We ran r²SCAN+rVV10 on the etch step (*Si)GeF3 + HCl(g) → *SiH + GeClF3(g) (HCl breaking the last Ge-Si back bond) on H-terminated Si(111) (one H per surface Si atom) (supercell cross-section 1.15 nm²) (remark: its k-points omit Γ, so the gap may be too wide) and found that its vacuum-aligned HOMO level of the starting slab is -5.98 eV, its vacuum-referenced lowest unoccupied eigenvalue of the slab prior to the step is -4.55 eV and its vacuum-referenced energy of the slab's highest occupied state after reaction and desorption of any volatile product is -5.05 eV.
We ran r²SCAN+rVV10 on the reaction O-H* + SiH(NMe2)3 → O-Si(NMe2)3* + H2 (first ligand exchange) on OH-terminated amorphous SiO2 (4.1 OH nm⁻²) (slab area 1.45 nm² per cell) (remark: one patch of a glass that a learned potential made) and found that its vacuum-referenced highest occupied level of the reacted slab once any volatile product has desorbed is -5.28 eV, its lowest unoccupied energy level of the product slab with respect to vacuum, without any gaseous by-product is -1.39 eV and its change in slab dipole per cell along the outward normal from before to after the step, once any volatile product has left is 0.42 e Å.
We ran r²SCAN+rVV10 on the etch step (*N)2(*NH)SiF + HF(g) + H2O(g) → (*N)2SiF2···*NH2 + H2O(g) (HF adding across the Si-N back bond (to *NH), with H2O as the proton's relay; biaxially strained by +4%) on β-Si3N4(0001) with 6.0 NH2 and 6.0 NH per nm² (1.62 nm² cell) and found that its vacuum-aligned HOMO level of the starting slab is -4.52 eV, its vacuum-referenced lowest unoccupied eigenvalue of the slab prior to the step is -0.54 eV, its vacuum-referenced energy of the slab's highest occupied state after reaction and desorption of any volatile product is -4.57 eV and its vacuum-aligned lowest unoccupied level of the product slab, free of gaseous products is -0.74 eV.
When a full inhibitor layer of CF3COOH (bound by CF3COOH + OH* → C2O2F3* + H2O) on amorphous Al2O3 surface with an OH density of 7.2 nm⁻² (supercell area 1.11 nm², surface density 3.6 molecules per nm²) is calculated with r²SCAN+rVV10 (remark: one patch of a glass that a learned potential made; the slab has a lower form), the slab E_HOMO (vacuum level = 0) is -8.15 eV and the slab CBM position on the absolute (vacuum) energy scale is -3.46 eV.